DFT (r2SCAN) predicts that NiPt5Ag2 in I4/mmm has a net moment of 0.25 μB/atom. DFT (r2SCAN) predicts that Co3Hf5 in No. 193 has a net moment of 0.00 μB/atom.